[r²SCAN] tetragonal GaPt2SbTi2(001) (I-42d), top layer half a layer of Pt, then Ti2GaSb, from the bulk band edges: ionization energy = 4.7 eV
[r2SCAN+rVV10 with HSE06 band edges] trigonal BaMg2P2 (P-3m1), P interstitial, at the defect's most favorable μ limit (remark: further charges may be stable): formation energy with Fermi level at valence band top (charge -3) = 8.12 eV
[r²SCAN] hexagonal GaLaMg (P-62m), neutral vacancy on the Ga sublattice, Wyckoff position 1a at (0, 0, 0), Ga-rich limit: formation energy = 2.5 eV
[r²SCAN] ZnAl0.5Ga1.5O4 (Fd-3m), random alloy: mixing energy = 4.2 meV/atom, interaction parameter = 0.079 eV per shared site, density = 5.82 g/cm³, volume above Vegard's law = 0.0 %
[r2SCAN+rVV10] orthorhombic PtSe2 (platinum diselenide) (Pbca), (001) facet, top layer Se, then Pt: cleavage energy = 26.5 meV/Å², tensile surface stress averaged over directions = 0.2 N/m
[r²SCAN] tetragonal AgInS4Zn2(101) (I-42m), top layer half a layer of Ag, then S, from the bulk band edges: ionization energy = 6.0 eV
[HSE06] CaZnF4 (I41/a), interstitial H: transition level above valence band (+1/-1) = 5.62 eV, transition level below conduction band (+1/-1) = 2.13 eV
[HSE06] Ge (germanium), C at a substitutional site next to Sn at a substitutional site: net spin moment (charge 0) = 0 μB
[r²SCAN] orthorhombic Sm3Tl5(110) (Cmcm), top layer Tl, then Tl and 2 Sm: outer atoms move out from slab middle (Tl) = 0.12 Å
[r²SCAN] monoclinic InGaZnO4 (IGZO) (P2/m), substitutional F impurity at the O site next to a substitutional N impurity at the O site, ordered alloy (remark: F_O–N_O(+4) may not be converged): transition level above valence band (+4/+3) = -0.68 eV
[r²SCAN] AgCuGa2O4 (P-6m2): calculated least direct gap = 1.47 eV
[HSE06] monoclinic Cu2GeHgSe2Te2 (C2), substitutional Er impurity at the Hg site (remark: 4f levels left out): transition level above valence band (+1/0) = 0.42 eV, transition level below conduction band (+1/0) = 0.00 eV
[r²SCAN] tetragonal CuLaNiSi2(001) (P4/nmm), top layer La, then Si: work function = 2.3 eV
[HSE06] β-silicon nitride, Si antisite on the N site next to a vacancy on the N sublattice: binding energy (positive if they attract) (Fermi level at the valence band's top) = -1.18 eV, binding energy (positive if they attract) (Fermi level at mid-gap) = 2.22 eV, binding energy (positive if they attract) (Fermi level at the conduction band's bottom) = 0.79 eV, binding energy (positive if they attract) (between neutral defects) = 3.01 eV
[r²SCAN] monoclinic C3Ta5Ti(10-1) (C2/m), top layer TiTa2, then Ta6C6: tensile surface stress averaged over directions = 2.0 N/m
[r²SCAN] triclinic Cr2Cu5O10(001) (P-1), top layer O, then O and Cu: outer atoms move out from slab middle (O) = -0.01 Å
[r²SCAN] MgO (magnesium oxide), substitutional Ga impurity at the Mg site next to a substitutional N impurity at the O site: binding energy (positive if they attract) (Ga_Mg(+1) + N_O(+1) → Ga_Mg–N_O(+2)) = -0.31 eV, binding energy (positive if they attract) (Ga_Mg(+1) + N_O(0) → Ga_Mg–N_O(+1)) = 0.35 eV, binding energy (positive if they attract) (Ga_Mg(+1) + N_O(-1) → Ga_Mg–N_O(0)) = 1.21 eV, binding energy (positive if they attract) (Ga_Mg(-1) + N_O(-1) → Ga_Mg–N_O(-2)) = -0.11 eV
[r2SCAN+U] orthorhombic Ca2MoO4(001) (Pbca), top layer O, then Ca, from the bulk band edges: ionization energy = 3.1 eV
[r2SCAN with HSE06 band edges] tetragonal O6Sc2W (P4_2/mnm), substitutional F impurity at the O site, 4f site at (0.29, 0.29, 0) (remark: further charges may be stable): unpaired electrons (charge +1) = 0.00, unpaired electrons (charge 0) = 1
[r2SCAN with HSE06 band edges] cubic Y2(CO3)3 (yttrium carbonate) (I2_13), substitutional F impurity at the O site, Wyckoff site 12b, x = 0.48, y = 0, z = 0.25, growth conditions minimizing the defect formation energy (remark: further charges may be stable): formation energy with Fermi level in mid gap = 2.38 eV
[r²SCAN] Dy2Co7B3 (P6/mmm), (10-11) surface, ending in B (out of CoB) over 3 Co and, on the other side, ending in Co (out of CoB) over Dy: mean surface energy = 2.46 J/m², mean tensile surface stress averaged over directions = 1.1 N/m
[r2SCAN+rVV10] Ta4SeS (P4mm): exfoliation energy = 38.5 meV/Å², exfoliation energy = 71 meV/atom, layer states at Fermi level = 0.61 per eV per atom, layer step in vacuum level = 0.14 eV, layer thickness between outermost nuclei = 7.06 Å
[r²SCAN] orthorhombic BN2Zr4(100) (Cmcm), top layer BN2Zr4, then BN2Zr4: tensile surface stress averaged over directions = 1.2 N/m
[HSE06] Ca(OH)Cl (P63mc), (11-20) surface, ending in Ca(OH)Cl over Ca(OH)Cl, from the bulk band edges: electron affinity = 0.6 eV
[DD-RSH-CAM] tetragonal InO (indium monoxide) (I4/mmm), vacancy on the O sublattice: transition level above valence band (+2/+1) = 1.80 eV, transition level below conduction band (+2/+1) = 0.54 eV, transition level above valence band (+1/0) = 1.83 eV, transition level below conduction band (+1/0) = 0.51 eV
[PBE0] polar orthorhombic hafnia (Pca2_1), hafnium–oxygen divacancy (remark: the host may rearrange around v_Hf–v_O(+1); the host may rearrange around v_Hf–v_O(0)): transition level above valence band (+1/0) = 1.82 eV
[r²SCAN] tetragonal Cu5ScZn2 (P4/mmm): formation energy = -0.1 eV/atom
[r²SCAN] trigonal AuIn2Pd(0001) (P-3m1), top layer In, then Pd: work function = 3.7 eV
[r²SCAN] tetragonal Mn7Pd9(111) (I4/mmm), top layer Mn7Pd9, then Mn7Pd9: moment within spheres of topmost atoms (Mn) = 4.24 μB
[r²SCAN] cubic La3O6Y (Ia-3), neutral vacancy on the Y sublattice, at the Y-rich extreme: unrelaxed formation energy = 15.48 eV, change of net moment = 1 μB
[r2SCAN+rVV10] anti-K2NiF4-type Ca4OSb2(101), top layer half a layer of CaO, then Ca: calculated gap at face = 1.10 eV
[RPA+ on HSE06's orbitals] GaP (gallium phosphide), N interstitial migration, q = -1: migration barrier (in all three dimensions) = 1.97 eV